Crystal  Space group  System  Method  Formation energy [eV]
LaPd6In  P4/mmm  neutral V_Pd defect (next to 2 In, 2 La and 8 Pd), 32-atom host supercell, chemical potentials taken from the elemental phases  r2SCAN  1.15